{"formula": "Ti6InBi (001)", "sg": "Amm2, #38", "xc": "r²SCAN", "E_surf [J m⁻²]": 1.27}
{"formula": "orthorhombic ZnSiN2", "sg": "Pna21", "xc": "a fit to the RPA's screening (on r2SCAN's bands)", "range-separation parameter [Å⁻¹]": 1.45}
{"formula": "Cs2SbF5", "sg": "Cmcm, #63", "xc": "r2SCAN+rVV10", "cell volume per atom [A^3/atom]": 20.4}
{"formula": "Cs2HgSnTe4", "sg": "I-42m", "case": "(100) surface", "xc": "r2SCAN+rVV10", "E_surf [J m⁻²]": 0.28}